{"formula": "F replacing O in the TiN(001) / a-HfO2 / TiN(001) stack", "case": "mixed Hf/Ti site (2 Hf, 1 Ti), 2.0 Å from the electrode's outermost plane at interface 1, 8.6×10¹³ cm⁻²", "xc": "r²SCAN", "remark": "one site in one model; only its sign was checked against measurements", "shift of the electron barrier (positive if the effective work function rises) [eV]": -0.14}
{"formula": "substitutional Cl on the O site in the TiN(001)/m-ZrO2(010)/TiN(001) MIM stack, O-rich by 5.5 per nm²", "case": "mixed Ti/Zr site (1 Ti, 2 Zr), 2.1 Å from the electrode's outermost plane at interface 1, 9.2×10¹³ cm⁻²", "xc": "HSE", "remark": "one site in one model; only its sign was checked against measurements", "shift of the electron barrier (positive if the effective work function rises) [eV]": -0.06}
{"formula": "Si on Ti's site in a stack of orthorhombic Hf0.5Zr0.5O2 between TiN(111) electrodes with 5.6 more O per nm²", "case": "in the electrode's outer plane at interface 1, at a site bonded to 3 N + 3 O, 6.3×10¹³ per cm²", "xc": "GGA-PBEsol", "remark": "one site in one model; the oxide holds a little charge at the Fermi level; only its sign was checked against measurements", "shift of the electron barrier (positive if the effective work function rises) [eV]": -0.02}